DFT results

crystal  case  method  remark  log10 of the uptake rate on WC(0001) over that on HfO2 (150 °C)  log10 of the uptake rate on WC(0001) over that on HfO2 (250 °C)  log10 of the uptake rate on WC(0001) over that on HfO2 (350 °C)
bare WC(0001), ending in W versus amorphous HfO2 with 6.7 OH per nm²  initial uptake of tetrakis(dimethylamido)hafnium with no inhibitor, precursor at 10 Pa  transition-state theory on rev-vdW-DF2//r2SCAN+rVV10 (no better than guessing on published processes)  this method missed its lab check on sticking probabilities; first steps on ideal surfaces, not a film's selectivity; one patch of a glass that a learned potential made; this approach missed its lab check on selectivity; uptake on WC(0001) may be too high  0.0  0.0  0.2